First-principles data

compound & case & method & remark & log10(k/s⁻¹) from the adsorbed state at 250 °C \\
\hline
amorphous SiO2 with 4.1×10¹⁴ OH/cm² & reaction O-H* + Mo(cht)(CO)3 → O-Mo(CO)3(cht·H)* (Mo(cht)(CO)3 = tricarbonyl(cycloheptatriene)molybdenum) at a full inhibitor layer of butylphosphonic acid (bound by BuPO3H2 + OH* → PC4H10O3* + H2O; 3.4 per nm²), 1.45 nm² cell, gas at 10 Pa & transition-state theory on optB88-vdW//r2SCAN+rVV10 & not checked against measurements; an unconfirmed saddle; one patch of a glass that a learned potential made; the slab has a lower form; with estimated vibrations & -12.1 \\